Fe2AlSi (space group Pm-3m), neutral Si vacancy defect (Vac_Si) (site 2 of 2), 32 atoms per supercell | DFT-PBEsol | density of states within about 0.4 eV of the Fermi energy: 0.816 states/eV per atom | spin polarisation near the Fermi level: -42.47 % | total spin moment m_s of the cell: 7.473 Bohr magnetons | largest atomic spin magnetic moment: 0.858 Bohr magnetons
Mo3RuN4 (space group P-6m2), Nb substituting for Mo (Nb_Mo) (site 1 of 4), 5.56% Nb substitution | DFT-HSE06 (remark: doubtful: the cells may differ in a second way, such as a distortion that only some of them made, so their differences needn't come from the stated change) | density of states within about 0.4 eV of the Fermi energy: 0.385 states/eV per atom
Sc5Ge3 (space group P63/mcm) | DFT-r2SCAN | density of states within about 0.4 eV of the Fermi energy: 0.576 states/eV per atom
CaGa3Al (space group I4mm), neutral Ca vacancy defect (Vac_Ca), 25 atoms per supercell | DFT-HSE06 | density of states within about 0.4 eV of the Fermi energy: 0.236 states/eV per atom
La2PTe (space group R3m), neutral Te-on-P antisite (Te_P), 28 atoms per supercell | TM | density of states within about 0.4 eV of the Fermi energy: 0.500 states/eV per atom
TaPtSe3Te (space group Cm) | HISS | density of states within about 0.4 eV of the Fermi energy: 0.393 states/eV per atom
Co3Ga2Ge (space group Cmmm) | DFT-r2SCAN | density of states within about 0.4 eV of the Fermi energy: 0.383 states/eV per atom | spin polarisation near the Fermi level: 18.52 % | largest atomic spin magnetic moment: 0.765 Bohr magnetons
HfZrGe2 (space group R-3m) | DFT-HSE06 | density of states within about 0.4 eV of the Fermi energy: 0.202 states/eV per atom
Ta2NbW4 (space group Cm), neutral W-on-Ta antisite (W_Ta) (14-fold site), 28 atoms per supercell | DFT-HSE06 | density of states within about 0.4 eV of the Fermi energy: 0.514 states/eV per atom
HfNb4C3 (space group P63/mmc), N substituting for C (site 2 of 2), 16.7% N | r²SCAN+SOC | density of states within about 0.4 eV of the Fermi energy: 0.568 states/eV per atom
ZrTiSe4 (space group P2/m), Nb substituting for Zr (Nb_Zr), site fraction 1/4 | r²SCAN+D3(BJ)-ATM | density of states within about 0.4 eV of the Fermi energy: 0.364 states/eV per atom
Pt2Al3 (space group P-3m1), Sn substituting for Al (Sn_Al) (11-fold site), site fraction 1/27 | DFT-r2SCAN | density of states within about 0.4 eV of the Fermi energy: 0.171 states/eV per atom
In2SbSe (space group P4/mmm), Sn substituting for In (next to 2 Sb and 4 Se), 1 in 16 | r²SCAN+SOC | density of states within about 0.4 eV of the Fermi energy: 0.307 states/eV per atom
WCo3Ni4 (space group I4/mmm) | DFT-PBEsol | density of states within about 0.4 eV of the Fermi energy: 1.130 states/eV per atom | spin polarisation near the Fermi level: -34.56 % | largest atomic spin magnetic moment: 1.718 Bohr magnetons
4H-barium ruthenate | DFT (LDA) | density of states within about 0.4 eV of the Fermi energy: 0.621 states/eV per atom
Ca3Zn8In3 (space group C2/m), Si substituting for In (Si_In) (8-fold site), site fraction 1/6 | MVS | density of states within about 0.4 eV of the Fermi energy: 0.354 states/eV per atom
Fe3ZnAl4 (space group P4/mmm), Hg substituting for Zn (Hg_Zn), site fraction 1/4 | DFT-PBEsol | density of states within about 0.4 eV of the Fermi energy: 0.796 states/eV per atom | total spin moment m_s of the cell: 0.000 Bohr magnetons | largest atomic spin magnetic moment: 0.000 Bohr magnetons
Ti2Cl3I3 (space group Amm2) | r²SCAN+D3(BJ) | density of states within about 0.4 eV of the Fermi energy: 0.440 states/eV per atom | largest atomic spin magnetic moment: 0.004 Bohr magnetons
Ti2Pd3Ag (space group P4mm) | DFT (LDA) | density of states within about 0.4 eV of the Fermi energy: 0.595 states/eV per atom
BaNi2SnSb (space group P4/nmm), Mg substituting for Sn (Mg_Sn), 10% Mg substitution | DFT-r2SCAN | density of states within about 0.4 eV of the Fermi energy: 0.706 states/eV per atom
TiCu2 (space group Fd-3m), Mg substituting for Ti (Mg_Ti), site fraction 1/8 | r²SCAN+rVV10 | density of states within about 0.4 eV of the Fermi energy: 0.745 states/eV per atom | spin polarisation near the Fermi level: 12.59 % | total spin moment m_s of the cell: 13 Bohr magnetons | largest atomic spin magnetic moment: 1.407 Bohr magnetons
MgCuIn4 (space group I4/mcm) | SCAN+rVV10 | density of states within about 0.4 eV of the Fermi energy: 0.276 states/eV per atom
TiTaCo4Pt2 (space group Pmm2), neutral Pt-on-Ta antisite (Pt_Ta), 32 atoms per supercell | r²SCAN+rVV10 (remark: doubtful) | density of states within about 0.4 eV of the Fermi energy: 0.640 states/eV per atom | spin polarisation near the Fermi level: -71.10 % | total spin moment m_s of the cell: 15.92 Bohr magnetons | largest atomic spin magnetic moment: 1.561 Bohr magnetons
TaNi (space group P4/nmm) | DFT-HSE06 | density of states within about 0.4 eV of the Fermi energy: 0.394 states/eV per atom
Y6Al2N (space group Fm-3m), neutral N vacancy defect (Vac_N), 36 atoms per supercell | DFT-HSE06 | density of states within about 0.4 eV of the Fermi energy: 0.721 states/eV per atom
Zr7TiN8 (space group P4/mmm), neutral N vacancy defect (Vac_N) (site 4 of 4), 32 atoms per supercell | DFT-PBEsol | density of states within about 0.4 eV of the Fermi energy: 0.371 states/eV per atom
Pt3Ni2CuAl6 (space group P2/m) | SOGGA | density of states within about 0.4 eV of the Fermi energy: 0.349 states/eV per atom
Hf3MnPd2 (space group P4mm) | SOGGA | density of states within about 0.4 eV of the Fermi energy: 0.692 states/eV per atom | spin polarisation near the Fermi level: -5.44 % | largest atomic spin magnetic moment: 3.328 Bohr magnetons
Ir8Ag5Rh (space group Amm2) | r²SCAN+SOC | density of states within about 0.4 eV of the Fermi energy: 0.848 states/eV per atom
CuNi5Te8 (space group I-4m2), neutral N interstitial, 28-atom cell | DFT (LDA) | density of states within about 0.4 eV of the Fermi energy: 0.593 states/eV per atom
TiV5Sn2 (space group P-4m2), Ta substituting for Ti, 1 in 4 | DFT-r2SCAN | density of states within about 0.4 eV of the Fermi energy: 1.277 states/eV per atom
Sr4PtAg (space group P4/mmm), Hg substituting for Ag (Hg_Ag), site fraction 1/4 | HISS | density of states within about 0.4 eV of the Fermi energy: 0.557 states/eV per atom